formula	space group	theory	remark	mixing enthalpy with respect to P4/mmm NbPt and P4/mmm ZnPt [meV/atom]
Nb-Zn-Pt compound NbZnPt₂	P4/mmm	BLYP	doubtful: it includes the strain energy of another functional's geometry	231.5